DFT results

monoclinic ZrO2 in P21/c, Al migration by the interstitial mechanism, path: the lowest for long-range travel within one plane, charge +3 | HSE06 (remark: not checked against measurements) | diffusion barrier 2.38 eV | migration volume (positive if pressure raises the barrier) 0.6 Å^3 | strain derivative of the migration barrier for biaxial strain in the (001) plane (tensile positive) -87 meV/% | strain sensitivity of the diffusion (migration) barrier, ∂Em/∂ε, uniaxial stress along [100], tension positive 75 meV/%
diffusion of the interstitial H in bulk diamond-cubic Si, q = -1 | PBEsol (remark: not checked against measurements; no finite-size charge correction) | migration barrier Em 0.34 eV
aluminium nitride (AlN), migration of the In(Al)–v(Al) pair, path: the lowest for long-range travel within one plane, charge -3 | r2SCAN (remark: not checked against measurements) | diffusion barrier 2.39 eV
diffusion of the Al vacancy along the Σ5 (310)[001] symmetric tilt grain boundary in CsCl-type RhAl | r2SCAN (remark: not checked against measurements) | migration barrier along [001] 1.06 eV | migration barrier along [1-30] 3.21 eV | excess migration barrier over bulk for the easiest direction -1.16 eV | migration barrier in the easiest direction minus the bulk's, plus the segregation energy -1.33 eV
adsorbed atomic Si on Rh/Si-terminated RhSi(100) (B20 structure), without reconstruction, thermodynamically most stable termination | r2SCAN (remark: this method missed its lab check on pure metals' adatoms) | migration energy barrier ΔEm for the faster of two perpendicular axes in the surface plane 0.49 eV | activation energy of diffusion, formation plus migration (along the faster of two perpendicular surface axes, stoichiometric crystal at 300 °C) 1.68 eV | migration energy barrier ΔEm for the slower of two perpendicular axes in the surface plane 0.65 eV | activation energy of diffusion, formation plus migration (along the slower of two perpendicular surface axes, stoichiometric crystal at 300 °C) 1.84 eV | migration barrier counted from the lowest metastable state on its path (along the slower of two perpendicular surface axes) 0.49 eV
Al self-interstitial diffusion along the Σ5(310)[001] symmetric tilt grain boundary of CsCl-type IrAl | PBEsol (remark: not checked against measurements; may depend on the cell's width) | migration barrier along [1-30] 3.13 eV | excess migration barrier over bulk for the easiest direction 0.77 eV | migration barrier in the easiest direction minus the bulk's, plus the segregation energy -6.95 eV
iridium dioxide (IrO2) in P4_2/mnm, aluminum diffusion via vacancies, substitutional on the Ir site, paired with V_Ir | PBEsol on r2SCAN geometries (remark: not checked against measurements; activation energies built on it missed their lab check) | migration energy along [001] 4.67 eV | Em (3D), upper bound 4.80 eV
diffusion of the Mo self-interstitial along the coincidence interface of tetragonal MoSi2(110) with two sheets of graphene, 4 surface cells on 13 of graphene, rotated 13.9°, with graphene strained by 2.1% and 1.8% | rev-vdW-DF2 (remark: the same calculation in r2SCAN missed its lab check; an idealized interface) | migration barrier along [-111] 1.09 eV | migration energy in the plane, orthogonal to [-111] 1.09 eV | excess migration barrier over bulk for the easiest direction -0.17 eV | migration barrier in the easiest direction minus the bulk's, plus the segregation energy -6.75 eV
diffusion of the O self-interstitial along the (10-14) twin boundary in corundum Al2O3, charge -2 | DD-PBE0 (remark: not checked against measurements; no finite-size charge correction; the two grains differ in potential) | migration barrier along [-12-10] 1.64 eV | migration barrier along [-2021] 1.29 eV | excess migration barrier over bulk for the easiest direction 0.77 eV
Nb2N in P-31m, Ni migration by the interstitial mechanism | r2SCAN (remark: not checked against measurements) | in-plane migration barrier, (001) plane 1.58 eV | migration energy for three-dimensional diffusion 2.57 eV | highest saddle-point energy along the Ni diffusion path relative to bulk Ni 4.65 eV
rocksalt zirconium mononitride in Fm-3m, migration of the As(N)–v(N) pair, path: the lowest for long-range travel | RPBE (remark: not checked against measurements) | diffusion barrier 3.40 eV
osmium monosilicide (OsSi) in Pm-3m, osmium vacancy defect (v(Os)) | RPBE (remark: the same calculation in r2SCAN missed its lab check on diffusion in compounds) | diffusion barrier 4.17 eV | Q (formation plus migration), stoichiometric crystal at 300 °C 5.13 eV
titanium disilicide (TiSi2) in Fddd, Au(i) migration, lattice parameters a < b < c | PBEsol on r2SCAN geometries (remark: not checked against measurements) | migration energy along [110] 0.87 eV | migration energy for three-dimensional diffusion 0.96 eV | highest saddle-point energy along the Au diffusion path relative to bulk Au 4.28 eV
tungsten mononitride (WN) in Pm-3m, Cu(i) migration | PBEsol on r2SCAN geometries (remark: not checked against measurements; a lower path may be missing) | migration energy for three-dimensional diffusion 4.16 eV | highest saddle-point energy along the Cu diffusion path relative to bulk Cu 6.55 eV
hafnium mononitride (HfN) in Fm-3m, cobalt diffusion via vacancies, substitutional on the N site, paired with V_N | optB86b-vdW on r2SCAN geometries (remark: not checked against measurements; activation energies built on it missed their lab check) | migration energy for three-dimensional diffusion 2.94 eV | energy of the highest solute–vacancy exchange transition state above the lowest-energy solute–vacancy pair 2.83 eV
titanium silicocarbide (Ti3SiC2) in P6_3/mmc, Cu(i) migration | HSE06 on r2SCAN geometries (remark: not checked against measurements; a hybrid on so coarse a k-mesh is unreliable in a metal) | in-plane migration barrier, (001) plane 0.36 eV
Al3Y in P6_3/mmc, yttrium interstitial (Y(i)) | PBEsol (remark: the same calculation in r2SCAN missed its lab check on diffusion in compounds; a lower path may exist) | migration barrier in the basal plane 1.69 eV | activation energy for diffusion in the basal plane (formation + migration), stoichiometric crystal at 300 °C 6.33 eV | migration energy Em (∥ c) 1.54 eV | Ea of diffusion along [001], formation energy included, stoichiometric material at 300 °C 6.17 eV | migration barrier along the c axis relative to the lowest metastable state on the path 0.63 eV
α-titanium, titanium diffusion via vacancies, path: a nearest-neighbour hop in the basal plane | r2SCAN (remark: a loosely converged saddle) | diffusion barrier 0.53 eV
diffusion of the Sc vacancy along the coincidence interface of Al3Sc(111) with Ti-terminated TiN(111), matched at 1:4 surface cells, rotated by 0°, TiN strained by -3.4% and -3.4% | r2SCAN (remark: this method missed its lab check; an idealized interface) | migration barrier along [10-1] 2.44 eV | migration barrier along [-12-1] 2.44 eV | excess migration barrier over bulk for the easiest direction -1.44 eV | migration barrier in the easiest direction minus the bulk's, plus the segregation energy -1.32 eV
anatase TiO2 in I41/amd, Zr migration by the interstitial mechanism, path: the lowest for long-range travel, charge +4 | HSE06 (remark: not checked against measurements) | diffusion barrier 2.13 eV | migration volume (positive if pressure raises the barrier) -3.0 Å^3 | strain derivative of the migration barrier for biaxial strain in the (001) plane (tensile positive) 21 meV/% | minimum strain derivative of the migration barrier over orientations, uniaxial stress along [100] (tensile strain positive) -116 meV/% | (∂Em/∂ε)_max over orientations, uniaxial stress along [100], tension positive 133 meV/%
metallic rhodium (Rh), migration of the Au(Rh)–v(Rh) pair, path: the lowest for long-range travel | RPBE | diffusion barrier 1.77 eV
molybdenum hemicarbide (Mo2C) in Pbcn, molybdenum diffusion via vacancies, self-diffusion, lattice parameters a < c < b | r2SCAN (remark: not checked against measurements; activation energies built on it missed their lab check) | in-plane migration barrier, (010) plane 2.46 eV | Em (3D), upper bound 2.69 eV
Al vacancy on Al-terminated Cmmm Al2Ti(001), unreconstructed, most stable termination, a < b | PBEsol (remark: the same calculation in r2SCAN missed its lab check on pure metals' adatoms; this ideal face wouldn't be stable in equilibrium) | migration barrier along [100] 0.38 eV | activation energy Q for [100] diffusion, formation plus migration, at exact stoichiometry and 300 °C 0.99 eV | activation energy for migration across [100] 0.70 eV | activation energy Q for diffusion transverse to [100], formation plus migration, at exact stoichiometry and 300 °C 1.32 eV
molybdenum (Mo), migration of the Pd(Mo)–v(Mo) pair, path: the lowest for long-range travel | r2SCAN | diffusion barrier 1.44 eV